Computed values

r2SCAN predicts that W$_{23}$Rh$_{48}$Ge (space group #6) has a mass density of 14.94 g/cm^3, a formation energy with respect to competing phases of 13 meV/atom, an atomisation energy per atom of 6.49 eV/atom and an electronic density of states at the Fermi level N(E$_{F}$) of 0.40 per eV per atom.